{"compound": "In2GaAs3", "space_group": "I-4m2, #119", "method": "PBE", "formation energy [eV per atom]": -0.27}
{"compound": "Ge2TiSnO6", "space_group": "R3m, #160", "method": "PBEsol", "formation energy [eV per atom]": -1.87}
{"compound": "Li2CoSe2", "space_group": "P-4m2, #115", "method": "r2SCAN+rVV10", "remark": "not the ground state; doubtful: it includes the strain energy of another functional's geometry", "formation energy [eV per atom]": -0.91}
{"compound": "NiSnS3", "space_group": "R3m, #160", "method": "rev-vdW-DF2", "formation energy [eV per atom]": -0.39}
{"compound": "SrHfB4C4", "space_group": "P4/m", "method": "PET-OMAD-S (machine-learned potential)", "formation energy [eV per atom]": -0.24}
{"compound": "Na2TiWO6", "space_group": "P4/mmm", "method": "PBEsol", "formation energy [eV per atom]": -2.44}
{"compound": "MgCo2O4", "space_group": "Pmmn, #59", "method": "r²SCAN", "formation energy [eV per atom]": -1.77}
{"compound": "Cd2ZnO3", "space_group": "C2/m, #12", "method": "rev-vdW-DF2", "remark": "doubtful: it includes the strain energy of another functional's geometry", "formation energy [eV per atom]": -1.01}
{"compound": "In2GaScP4", "space_group": "P3m1, #156", "method": "PBEsol", "formation energy [eV per atom]": -0.39}
{"compound": "WReSSe3", "space_group": "P3m1", "method": "PET-OMat-S (machine-learned potential)", "remark": "doubtful: it includes the strain energy of another functional's geometry", "formation energy [eV per atom]": -0.35}
{"compound": "ZnSnS3", "space_group": "R3c, #161", "method": "PET-OMat-S+D3(BJ) (machine-learned potential)", "formation energy [eV per atom]": -0.53}
{"compound": "CuSnO3", "space_group": "R-3", "method": "TPSS", "remark": "not the ground state; doubtful: it includes the strain energy of another functional's geometry", "formation energy [eV per atom]": -1.15}
{"compound": "Rb2CaSnBr6", "space_group": "P4/mmm, #123", "method": "PET-OMat-S (machine-learned potential)", "formation energy [eV per atom]": -1.68}
{"compound": "NaGaH4", "space_group": "P4_2/nmc, #137", "method": "MACE-MPA-0 (machine-learned potential)", "formation energy [eV per atom]": -0.14}
{"compound": "Al3GaSe6", "space_group": "R3, #146", "method": "PBEsol", "formation energy [eV per atom]": -0.70}
{"compound": "TaNb2MoCo8", "space_group": "P-4m2", "method": "MACE-MPA-0 (machine-learned potential)", "formation energy [eV per atom]": -0.13}
{"compound": "HfSnSe4", "space_group": "Cmmm, #65", "method": "r²SCAN", "formation energy [eV per atom]": -0.81}
{"compound": "Ba2NiMoS6", "space_group": "Fm-3m, #225", "method": "PBE", "remark": "doubtful: it includes the strain energy of another functional's geometry", "formation energy [eV per atom]": -1.04}
{"compound": "VWN2", "space_group": "P-6m2", "method": "PBEsol", "formation energy [eV per atom]": -0.89}
{"compound": "Sc2Hf3C4P", "space_group": "R3m, #160", "method": "PBE", "remark": "doubtful: it includes the strain energy of another functional's geometry", "formation energy [eV per atom]": -0.91}
{"compound": "TaWCN", "space_group": "R3m", "method": "r²SCAN", "formation energy [eV per atom]": -0.41}
{"compound": "Ge2Sn2SeTe3", "space_group": "P4/mmm", "method": "MACE-MPA-0 (machine-learned potential)", "formation energy [eV per atom]": -0.20}
{"compound": "Pb2SnTiO6", "space_group": "P4/mmm, #123", "method": "PBE", "remark": "doubtful: it includes the strain energy of another functional's geometry", "formation energy [eV per atom]": -1.74}
{"compound": "GeSi3", "space_group": "P-4m2, #115", "method": "r²SCAN", "formation energy [eV per atom]": 0.01}
{"compound": "NiCu", "space_group": "Cmmm, #65", "method": "PBE", "remark": "doubtful: it includes the strain energy of another functional's geometry", "formation energy [eV per atom]": 0.09}
{"compound": "Mn2AlB2 MAB phase", "space_group": "Cmmm, #65", "method": "AM05", "remark": "doubtful: it includes the strain energy of another functional's geometry", "formation energy [eV per atom]": -0.56}
{"compound": "CdGeN2", "space_group": "P3m1", "method": "PET-OMat-S (machine-learned potential)", "formation energy [eV per atom]": 0.28}
{"compound": "RhCuAl2", "space_group": "P4mm, #99", "method": "LDA", "remark": "doubtful: it includes the strain energy of another functional's geometry", "formation energy [eV per atom]": -0.49}
{"compound": "Ba2SrTi3O9", "space_group": "Amm2", "method": "rSCAN", "remark": "doubtful: it includes the strain energy of another functional's geometry", "formation energy [eV per atom]": -3.45}
{"compound": "ZrCr6Ge6", "space_group": "P6/mmm", "method": "PBE", "formation energy [eV per atom]": -0.19}
{"compound": "Ta2Nb2ZrMoN6", "space_group": "P-6, #174", "method": "TPSS", "remark": "doubtful: it includes the strain energy of another functional's geometry", "formation energy [eV per atom]": -1.14}
{"compound": "ZrGeSiO6", "space_group": "P2, #3", "method": "SevenNet-l3i5 (machine-learned potential)", "formation energy [eV per atom]": -2.49}